Simulation summary

- BeMg2ZnTe4 (P-42m): GGA-PBEsol static dielectric constant 9.3